DFT results

According to hybrid DFT (HSE06), hexagonal FePt5 (10-10) (#189) (16.5 Å slab) (remark: doubtful: it includes the strain energy of another functional's geometry) has a surface energy σ of 2.1 J m⁻².